DFT results

1. Bi2MnO3F3 in Pc, no. 7: r²SCAN+rVV10 formation energy -2.2 eV per atom
2. K4CoH6 in Im-3m, no. 229: r2SCAN formation energy -0.2 eV per atom
3. AgHg2Br5 in Cm: r²SCAN+rVV10 formation energy -0.5 eV per atom
4. Li4BiS2Br3 in P3m1, no. 156: r²SCAN+D4 formation energy -1.4 eV per atom
5. Rb2Au3Tl in Pmma: PBE formation energy -0.3 eV per atom
6. LiGaSe2 in I-42d, no. 122: r2SCAN formation energy -1.1 eV per atom
7. CsLi2Cl3 in I4/mmm, no. 139: PBE formation energy -1.9 eV per atom
8. Sr2FeTiO6 in P4/mbm, no. 127: r2SCAN formation energy -2.9 eV per atom
9. MnFeSe2 in Pccm, no. 49: r2SCAN formation energy -0.6 eV per atom
10. Li10CuO4(O2)2 in P1, no. 1: r2SCAN formation energy -1.5 eV per atom
11. PdAu2Zn2 in I4/mmm, no. 139, spin polarization neglected: r2SCAN formation energy -0.3 eV per atom
12. Y5Fe2O12 in C2, no. 5: r²SCAN+U formation energy -3.1 eV per atom